| Compound | Space group | Theory | Remark | Energy of mixing from La4N3F3 and La4N3H3 in the P2/m structure [meV/atom] |
|---|---|---|---|---|
| La4N3HF2 | Pm | HSE06 | doubtful: it includes the strain energy of another functional's geometry | -1.312 |